We ran DFT-r2SCAN on Hf₂ZrScNb₄ [Cmm2, #35] (Cmm2 order with 67% unlike pairs) and found that its atomic volume is 20.4 Å³/atom. When CaFeIrGe2 [F222] (I-4m2 order) is calculated with DFT-HSE06, the electronic density of states near the Fermi level (within about 0.4 eV) is 0.311 states/eV per atom, the spin polarization near the Fermi level is 17.17 % and the largest single-site spin moment (m_max) is 3.198 Bohr magnetons.